{"compound": "TaHfC2", "space_group": "C2/m", "method": "PET-MAD-S 1.6 (machine-learned potential)", "lowest optical phonon frequency at Γ (imaginary shown as negative) [cm⁻¹]": 87.14}
{"compound": "lithium bismuthate (LiBiO3)", "space_group": "R-3c", "method": "GGA-PBEsol", "lowest optical phonon frequency at Γ (imaginary shown as negative) [cm⁻¹]": -172.2}
{"compound": "ordered Ge0.75Si0.25", "space_group": "P6_3mc", "system": "-2.4% (0001) biaxial strain, out-of-plane dimension fixed", "method": "GGA-PBEsol", "lowest optical phonon frequency at Γ (imaginary shown as negative) [cm⁻¹]": 48.25}
{"compound": "zinc-blende hafnium(IV) carbide", "system": "uniaxially strained by +2.4% along [111], zero transverse strain", "method": "GGA-PBEsol", "lowest optical phonon frequency at Γ (imaginary shown as negative) [cm⁻¹]": 539.7}
{"compound": "CdZnSeTe", "space_group": "P3m1", "system": "under uniaxial strain of -1.5% in the [1-100] direction", "method": "PET-MAD-S 1.6 (machine-learned potential)", "lowest optical phonon frequency at Γ (imaginary shown as negative) [cm⁻¹]": 37.34}
{"compound": "Fe5Co3Ni2 intermetallic", "space_group": "Cmmm", "method": "EAM (force field)", "lowest optical phonon frequency at Γ (imaginary shown as negative) [cm⁻¹]": 117.5}
{"compound": "SnSi5C6", "space_group": "Cm", "method": "GFN1-xTB (tight binding)", "lowest optical phonon frequency at Γ (imaginary shown as negative) [cm⁻¹]": 163.9}
{"compound": "Si3GeSn2", "space_group": "Imm2", "method": "GFN1-xTB (tight binding)", "lowest optical phonon frequency at Γ (imaginary shown as negative) [cm⁻¹]": 10.11}